compound  system  functional  remark  spontaneous polarization (half the charge switched along c) [μC/cm²]
wurtzite AlN with Y on 33.3% of the cation sites  (0001) film at +3% biaxial strain, one quasi-random Al32Y16N48 cell, uniform polarization reversal through the layered hexagonal structure  PBEsol  -  85.9
noncentrosymmetric orthorhombic Pca2₁ polymorph of Hf0.5Zr0.5O2  -2% biaxially strained (101) film, disorder represented by a single Hf16Zr16O64 SQS, concerted polarization flip along the tetragonal pathway  r²SCAN  not checked against measurements  56.2
wurtzite GaN alloyed with Gd at 33.3% of the cation sites  biaxially strained (-1%) (0001) film, single Ga32Gd16N48 SQS, coherent polarization reversal through the layered hexagonal phase  PBEsol  -  112.5